First-principles data

Within r²SCAN, Al solute at the Σ9(221)[1-10] STGB in fcc Ir (Ir-site substitution, d = 2.4 Å from the GB plane, GB area per solute 0.89 nm²) (remark: this method missed its lab check) is found to have a segregation energy relative to a substitutional site in bulk Ir (negative = favorable segregation) of 0.08 eV.